DFT results

Compound  Space group  Method  Theoretical E_gap [eV]
Cs3AgO2  Ibam  HISS+SOC  3.26